DD-r2SCANH with spin-orbit coupling run on tetragonal Al2S2Te (I4_1md) finished: Eg^dir − Eg (DD-r2SCANH) = 0.04 eV
DD-r2SCANH run on LiMgBN2 (I-4m2) finished: Eg^dir − Eg (DD-r2SCANH) = 0.89 eV
DD-r2SCANH with spin-orbit coupling run on Sr2SiS4 (P21) finished: Eg^dir − Eg (DD-r2SCANH) = 0.16 eV
DD-r2SCANH with spin-orbit coupling run on rhombohedral Ca2O16Zr7 (R-3) finished: Eg^dir − Eg (DD-r2SCANH) = 0.12 eV